{"formula": "BeTe", "sg": "F-43m, no. 216", "case": "coherent (111) twin boundary, rotational twin, periodic images 36 Å apart", "xc": "r²SCAN", "remark": "not checked against measurements; a shift away from the gap comes only from the repetition", "calculated bandgap narrowing [eV]": -0.038, "ΔE_VBM (E_VBM minus that of the perfect crystal) [eV]": 0.010, "conduction band offset relative to the perfect crystal (positive upward) [eV]": 0.048}
{"formula": "single Rh adatom at an Ru-substituted A-type step of Rh(111), with every second edge atom replaced by Ru", "xc": "transition-state theory on r²SCAN+rVV10 with PBEsol's prefactor", "remark": "this method missed its lab check on barriers; the program warned about an electronic state; the slab's magnetism may be an artefact; the added element's arrangement is assumed", "k_edge per path for hopping along the step foot (T = 25 °C) [s⁻¹]": 0.049, "k_edge per path for hopping along the step foot (T = 100 °C) [s⁻¹]": 31, "k_edge per path for hopping along the step foot (T = 250 °C) [s⁻¹]": 50000, "k_edge per path for hopping along the step foot (T = 400 °C) [s⁻¹]": 3e+06}